| Compound | Symmetry | Case | Method | Remark | Result |
|---|---|---|---|---|---|
| β-phase Si₃N₄ (101̄0) surface with areal densities of 4.5 NH₂/nm² and 4.5 NH/nm² | - | band of the rock of CH3 bonded to Si (mixed with the antisymmetric Si-C stretch of CH3 bonded to Si; motion of the slab's own bonds; the 3rd highest in wavenumber of 3 such; 2 modes per cell) at the reacting site after the step N-H* + SiMe3(NMe2) → N-SiMe3* + HNMe2, simulation cell of 1.3 nm² | DFT (PBEsol) | such values missed their lab check in r2SCAN+rVV10; the product may have lower forms; less sure, as it couples to atoms that were held | harmonic wavenumber (intensity-weighted mean) 649 cm-1 |
| clean Mo(110) | - | band of the Mo-C stretch of C bonded to three Mo, O and W (the lower in wavenumber of 2 such; one mode per cell) at the reacting site after the step W(CO)6 → W(CO)5* + CO*, simulation cell of 1.1 nm² | rev-vdW-DF2 | such values missed their lab check in r2SCAN+rVV10; the product may have lower forms | harmonic wavenumber 335 cm-1 |
| α-cristobalite SiO2(101) with 4.9 single silanols per nm² | - | band of the symmetric Si-C stretch of CH3 bonded to Si (mixed with the symmetric Si-O stretch of O bonded to two Si; one mode per cell) at the reacting site before the step O-SiMe3* + ZrCl4 → O-ZrCl3* + SiMe3Cl (earlier: SiMe3(NMe2) binds at O-H and loses NMe2 as HNMe2), 1.6 nm² cell | DFT (PBEsol) | such values missed their lab check in r2SCAN+rVV10; less sure, as it couples to atoms that were held | harmonic wavenumber 586 cm-1 |
| hydroxylated (1̄11) surface of monoclinic HfO₂ with 2.3 terminal OH/nm² and 2.3 bridging OH/nm² | - | band of the twist of CH2 bonded to two C (mixed with the rock of CH3 bonded to C; one mode per cell) at the reacting site after the step O-H* + Ru(EtCp)(dmpd) → O-Ru(EtCp)* + Hdmpd (dmpd = 2,4-dimethylpentadienyl), simulation cell of 1.3 nm² | DFT (PBEsol) | such values missed their lab check in r2SCAN+rVV10; the product may have lower forms | harmonic wavenumber 1235 cm-1 |
| (2×1) Si(001) with H termination everywhere else | - | band of the wag of NH2 bonded to Ge (mixed with the Ge-N stretch of NH2 bonded to Ge; one mode per cell) at the reacting site after the step NH3(g) → NH2* + H* (at the two atoms of one dimer (bare Ge and bare Ge)), simulation cell of 2.4 nm² | DFT (PBEsol) | the product may have lower forms | harmonic wavenumber 506 cm-1 |
| amorphous InGaZnO₄ with a surface OH density of 6.9 nm⁻² | - | band of the symmetric Si-Cl stretch of Cl bonded to Si (the 2nd highest in wavenumber of 3 such; one mode per cell) at the reacting site before the step O-Si(SiCl3)Cl2* + H2O → O-Si(SiCl3)Cl(OH)* + HCl (earlier: Si2Cl6 binds at O-H and loses Cl as HCl; SiCl3 = trichlorosilyl), simulation cell of 1.2 nm² | DFT (PBEsol) | such values missed their lab check in r2SCAN+rVV10; one small patch, and a learned potential made the glass | harmonic wavenumber 439 cm-1 |
| wurtzite GaN | P63mc | B on Ga's site next to interstitial N, charge -1, Cs symmetry, local vibrational mode: the 7th highest of 10, mostly of atoms other than the defect's B and N, in a phonon gap | r2SCAN meta-GGA | its lab check passed, but had no case like this | harmonic wavenumber 494 cm-1; harmonic wavenumber (¹⁰B in place of ¹¹B at the defect's B) 497 cm-1; harmonic wavenumber (¹⁵N in place of ¹⁴N at the defect's N) 493 cm-1 |